With RPBE on PBEsol geometries, we obtain for Nb on Cu's site at the 1/2⟨110⟩ edge dislocation in Cu (Fm-3m) (Burgers vector 1/2⟨110⟩, line along ⟨112⟩, glide plane (111), one defect per 8.7 Å of line) (remark: the same calculation in r2SCAN missed its lab check) a defect–dislocation interaction energy, with attraction counted as positive of 0.23 eV. Calculations on rhodium replacing tantalum at the pure screw (1/2)⟨111⟩ dislocation in Ta (Im-3m, cubic) (Burgers vector b = 1/2⟨111⟩, ξ = ⟨111⟩, linear defect density of 1 per 8.5 Å) with GGA-PBEsol (remark: the same calculation in r2SCAN missed its lab check; only the best place tried, as it's hardly bound or is repelled) yield a defect–dislocation interaction energy, with attraction counted as positive of -0.06 eV. Calculations on yttrium replacing molybdenum at the pure screw (1/2)⟨111⟩ dislocation in Mo (Im-3m, cubic) (Burgers vector b = 1/2⟨111⟩, ξ = ⟨111⟩, linear defect density of 1 per 8.1 Å) with GGA-PBEsol (remark: the same calculation in r2SCAN missed its lab check in other metals) yield a defect–dislocation interaction energy, with attraction counted as positive of 0.42 eV. Calculations on N interstitial at the 1/2⟨111⟩ edge dislocation in Fe (Im-3m, cubic) (b = 1/2⟨111⟩, line direction ⟨112⟩, slip plane (110), defect spacing of 7.0 Å along the line) with RPBE (remark: the same calculation in r2SCAN missed its lab check; functionals differ widely in iron; may be wrong, to judge by measurements) yield a defect–dislocation interaction energy, with attraction counted as positive of 0.56 eV.